Calculated properties

- Zr3NbBi [C2/m]: GGA-PBEsol B0 106 GPa
- Bi4Y5Se(100) surface [I4/m], 9.7 Å thin film: r2SCAN+D3(BJ)-ATM+SOC E_vac − EF 3.5 eV
- TiSc4N5 [I4/mmm]: PET-OMAD-S (machine-learned potential) lowest zone-centre optic mode frequency (negative when imaginary) 167.1 cm^-1
- RhSrAs(11-20) surface [P63/mmc], 4.2 Å thin film: GGA-PBEsol average DOS within approximately ±0.2 eV of the Fermi level 0.999 states/eV per atom
- CaNa2GeCl6 [R3], Se incorporated on the Cl sublattice (SeCl) (site 1 of 2), 1 of 24 replaced: HSE a 6.981 angstrom, lattice parameter c 18.61 angstrom, mean dopant–neighbour distance over the 4 closest atoms 2.791 angstrom, lattice volume change on a per-atom basis -0.078 %
- Nb2Pd [P4/nmm], Hf substituting for Nb (next to 13 Nb and 1 Pd), 1 in 16: r²SCAN a 3.315 angstrom, lattice parameter c 9.357 angstrom, mean dopant–neighbour distance over the 14 closest atoms 3.056 angstrom, lattice volume change on a per-atom basis 0.794 %
- radium oxide (RaO), (11-20)-oriented slab, ≈12 Å thick, Ra → Ba substitution at the outermost Ra sites: HSE calculated lowest direct bandgap 2.122 eV
- MoTa2Ti [Immm], Sn incorporated on the Ta sublattice (SnTa), 1 of 18 replaced: HSE (remark: doubtful: it includes the strain energy of another functional's geometry) ΔE_sub -0.4 eV
- TiCo2Al2, (100) film, about 11 Å thick, with Ge for the outermost Al: HSE total magnetic moment per atom 0.5 μB/atom
- GaInSe2 [P4/mmm]: GAM B0 37 GPa
- La6ZnGa5 [Immm], (001) surface, 7.9 Å film: HSEsol (remark: doubtful: it includes the strain energy of another functional's geometry) γ_surf 1.1 J m-2
- SnGe [P-1], Al incorporated on the Sn sublattice (AlSn) (site 2 of 3), 1 of 12 replaced: r2SCAN+SOC average DOS within approximately ±0.4 eV of the Fermi level 0.173 states/eV per atom
- InSc3Y2N6 [C2], C incorporated on the N sublattice (CN) (site 1 of 3), 1 of 18 replaced: HSE (remark: doubtful: the k-mesh, or the interpolation on it, may be too coarse) calculated widest DOS gap near the Fermi level EF 1.106 eV
- Cd5HgS6 [P2], Cl substituting for S (next to 4 Cd), 1 in 12: HSE calculated widest DOS gap near the Fermi level EF 1.598 eV, calculated energy separation between the highest filled and lowest empty states 0.000 eV
- Ga3N2P [C2]: WC (remark: doubtful: it includes the strain energy of another functional's geometry) formation enthalpy -0.3 eV atom⁻¹
- YSc3Cu4 [P4/mmm]: r²SCAN average DOS within approximately ±0.4 eV of the Fermi level 0.692 states/eV per atom